- Ca6NbO8 (space group Fm-3m): DFT (r2SCAN) mean Bader basin volume (Ca) 11.9 Å³, mean Bader basin volume (Nb) 10.4 Å³, mean Bader basin volume (O) 16.4 Å³